DFT results

compound & symmetry & case & theory & remark & result \\
\hline
CsAlSiO4 & #173 & - & PBEsol & - & mean electron mass 0.42 electron masses \\
SnGe9 & #44 & - & AM05 & - & density of states within about 0.2 eV of the Fermi level 0.045 states/eV per atom \\
BiSbTe3 & - & sheet, +1.5% biaxial strain in its plane & PBEsol & - & mean distance to the nearest neighbour 3.035 Å; height between the outermost atoms 7.350 Å; shortest distance from Bi to its first shell of neighbours 3.057 Å; longest distance from Bi to its first shell of neighbours 3.217 Å \\
tetragonal MoGe2 & - & +1% biaxial (001) strain at constant perpendicular cell length & r2SCAN & - & density of states within about 0.2 eV of the Fermi level 0.150 states/eV per atom; energy relative to the unstrained cell 3.871 meV/atom; mean in-plane stress, positive in tension 4.191 GPa \\
Ta2InC & #194 & - & WC & - & calculated band gap 0.0 eV \\
Sr2In2AlPb & #156 & +2.4% axial strain in the [1-100] direction & PBE & - & lattice constant a 5.068 Å; density 5.735 g/cm³; mean distance to the nearest neighbour 3.116 Å; shortest distance from Pb to its first shell of neighbours 3.073 Å; longest distance from Pb to its first shell of neighbours 3.425 Å; mean transverse strain -1.094 % \\
La2PtVO6 & #123 & - & PBE & doubtful: it includes the strain energy of another functional's geometry & energy of formation -2.3 eV per atom \\
Ga3Al3As2Sb4 & #8 & (100)-plane biaxial strain: -0.8% & PBEsol & - & calculated smallest direct gap 0.350 eV \\